Within G0W0@ωB97X-D3(BJ)//ωB97X-D3(BJ), gaseous Co(CO)(NO)(PH3) (name: carbonyl(nitrosyl)(phosphine)cobalt) (remark: not checked against measurements; spin-contaminated) is found to have a binding energy of occupied level 1 counted down from the HOMO, degenerate levels counted once of 7.5 eV, a binding energy of occupied level 2 counted down from the HOMO, degenerate levels counted once of 7.7 eV, a binding energy of occupied level 3 counted down from the HOMO, degenerate levels counted once of 7.8 eV, a binding energy of occupied level 4 counted down from the HOMO, degenerate levels counted once of 8.1 eV, a binding energy of occupied level 5 counted down from the HOMO, degenerate levels counted once of 8.2 eV and a binding energy of occupied level 6 counted down from the HOMO, degenerate levels counted once of 8.5 eV.